compound  symmetry  case  functional  result
Mn₃FeNi₂  P4/mmm  -  PBEsol+DMFT  maximum long-time d-shell magnetic moment in the paramagnetic phase 3.499 Bohr magnetons; largest unscreened (instantaneous) d-shell local moment 3.662 Bohr magnetons
ordered Ta₀.₅Nb₀.₅B₂  Pmma  superlattice period 2 + 2  PBEsol+DMFT  maximum long-time d-shell magnetic moment in the paramagnetic phase 0.060 Bohr magnetons; largest unscreened (instantaneous) d-shell local moment 1.677 Bohr magnetons; quasiparticle mass enhancement 1.036
2H-MoTe2  P63/mmc  +3.6% shear strain between [11-20] and [0001]  PBEsol+DMFT  maximum long-time d-shell magnetic moment in the paramagnetic phase 0.012 Bohr magnetons; largest unscreened (instantaneous) d-shell local moment 1.786 Bohr magnetons
Ca4IrRhAg2N2  I4/mmm  -  PBEsol+DMFT  maximum long-time d-shell magnetic moment in the paramagnetic phase 0.000 Bohr magnetons; largest unscreened (instantaneous) d-shell local moment 1.108 Bohr magnetons; quasiparticle mass enhancement 1.009
ε-TiO  -  (101̄0)-plane biaxial strain: -2.4%, cell clamped out of plane  PBEsol+DMFT  maximum long-time d-shell magnetic moment in the paramagnetic phase 0.037 Bohr magnetons; largest unscreened (instantaneous) d-shell local moment 1.482 Bohr magnetons; quasiparticle mass enhancement 1.192
Hf₂Pd₃PtAu₂  C222  -  PBEsol+DMFT  maximum long-time d-shell magnetic moment in the paramagnetic phase 0.018 Bohr magnetons; largest unscreened (instantaneous) d-shell local moment 0.747 Bohr magnetons; quasiparticle mass enhancement 1.004
Ca₂PdNiZn  Imm2  under 5 GPa pressure  PBEsol+DMFT  maximum long-time d-shell magnetic moment in the paramagnetic phase 0.031 Bohr magnetons; largest unscreened (instantaneous) d-shell local moment 0.846 Bohr magnetons; quasiparticle mass enhancement 1.060
SrCoO₂  P3₁21  -  PBEsol+DMFT  maximum long-time d-shell magnetic moment in the paramagnetic phase 2.824 Bohr magnetons; largest unscreened (instantaneous) d-shell local moment 2.857 Bohr magnetons